Calculated properties

GGA-PBE predicts that LuScO3 (space group P3m1) has a conduction-band effective mass of 1.03 m_e. GFN1-xTB (tight binding) gives α-Si$_{3}$N$_{4}$ a conduction-band effective mass of 0.84 m_e. Experimentally, Si3N4 (amorphous) has an electron mass of 0.5 m_e (film, approximate value). r2SCAN meta-GGA predicts that CdZn$_{2}$Te$_{3}$ (space group C222$_{1}$) has a conduction-band effective mass of 0.10 m_e. GGA-PBE gives GaTaO$_{4}$ (space group Cmc2$_{1}$) a conduction-band effective mass of 0.67 m_e. RPBE gives pyrophanite (MnTiO$_{3}$) (remark: doubtful) a conduction-band effective mass of 2.63 m_e. GGA-PBEsol gives InGaAl3P5 (space group Imm2, orthorhombic) ((010)-plane biaxial strain: +1.2%) a conduction-band effective mass of 0.36 m_e. r2SCAN meta-GGA gives Sc$_{3}$Al$_{2}$N$_{5}$ (space group C2/m) (-3% biaxial strain parallel to (100)) a conduction-band effective mass of 0.32 m_e. DFT-LDA predicts that Pb2SnTiO6 (space group I4mm) has a conduction-band effective mass of 0.31 m_e. DFT-LDA predicts that a 2D form of GeBi$_{2}$STe$_{3}$ (uniaxial strain ε$_{yy}$ = +1.5%, y in-plane and ⊥ shortest lattice vector) (remark: doubtful: the gap is so narrow that the bands may be inverted) has a conduction-band effective mass of 0.09 m_e. SCAN gives InAlSb$_{2}$ (space group R3m) (+0.75% biaxial strain parallel to (0001)) a conduction-band effective mass of 0.04 m_e. GFN1-xTB (tight binding) gives Si11GeN16 (space group P1) (remark: doubtful) a conduction-band effective mass of 1.40 m_e. PBE+D3 predicts that InGa$_{2}$N$_{3}$ (space group P6$_{3}$mc) has a conduction-band effective mass of 0.08 m_e. WC predicts that Sr$_{3}$Hf$_{2}$SnO$_{9}$ (space group P$\bar{3}$m1) (+0.8% biaxial strain parallel to (0001)) has a conduction-band effective mass of 0.38 m_e. GGA-PBE predicts that CsCl-type CsAu (space group Pm$\bar{3}$m) has a conduction-band effective mass of 0.27 m_e. mBJ gives Sc3In3AlN7 (space group Cm) (+3% biaxial strain in the (001) plane) (remark: doubtful) a conduction-band effective mass of 0.27 m_e. r²SCAN+D4 gives Mg$_{2}$CdZn$_{3}$O$_{6}$ (space group P3m1) (-2.4% biaxial strain parallel to (11$\bar{2}$0)) a conduction-band effective mass of 0.30 m_e. optB86b-vdW gives a sheet of InGaS2 (+1% biaxial strain in its plane) a conduction-band effective mass of 0.22 m_e. GGA-PBEsol gives TiSi$_{2}$O$_{6}$ (space group C222) (+0.75% biaxial strain parallel to (001)) (remark: doubtful) a conduction-band effective mass of 3.13 m_e. PBE+D3(BJ) predicts that Mo$_{2}$S$_{3}$Se (space group P$\bar{3}$m1) has a conduction-band effective mass of 0.68 m_e. GGA-PBEsol predicts that La$_{2}$ScLuO$_{6}$ (space group Pm) has a conduction-band effective mass of 0.66 m_e. rev-vdW-DF2 gives SiH (space group P$\bar{3}$m1) (-1% biaxial strain parallel to (0001)) a conduction-band effective mass of 0.31 m_e. r2SCAN meta-GGA gives CaF$_{2}$ (space group Fm$\bar{3}$m) a conduction-band effective mass of 0.56 m_e. SCAN gives Sr$_{2}$SnZrO$_{6}$ (space group Fm$\bar{3}$m) a conduction-band effective mass of 0.38 m_e. GGA-PBE gives brookite TiO$_{2}$ (space group Pbca) (uniaxially strained by +3% along [010]) (remark: doubtful) a conduction-band effective mass of 1.70 m_e. Measurements on unstrained TiO2 (anatase, I41/amd) find an electron mass of 1 m_e (approximate). GGA-PBEsol predicts that ScZnInO$_{4}$ (space group R3m) has a conduction-band effective mass of 0.26 m_e. optB88-vdW gives GaAlBN3 (space group P3m1) a conduction-band effective mass of 0.42 m_e. GGA-PBE gives SnSi$_{6}$C$_{7}$ (space group R3m) (under uniaxial strain of +3% in the [11$\bar{2}$0] direction, other dimensions fixed) a conduction-band effective mass of 0.39 m_e. GGA-PBEsol predicts that Cs$_{3}$RbPt$_{2}$Cl$_{12}$ (space group P$\bar{4}$m2) (sheared by +2.25% between the [001] and [100] axes) (remark: doubtful) has a conduction-band effective mass of 0.99 m_e. GGA-PBEsol predicts that CdMnSSe (space group Cm) has a conduction-band effective mass of 0.21 m_e. GGA-PBEsol predicts that Li2H2SeO5 (space group P21) (-1.6% uniaxial strain along [001]) has a conduction-band effective mass of 0.76 m_e. DFT-LDA gives PtP$_{2}$ (space group Pa$\bar{3}$) (fixed PtAs$_{2}$ cell) a conduction-band effective mass of 0.14 m_e. r2SCAN meta-GGA gives příbramite (CuSbSe2) (space group Pnma) (+1.5% biaxial strain in the (001) plane) a conduction-band effective mass of 0.32 m_e.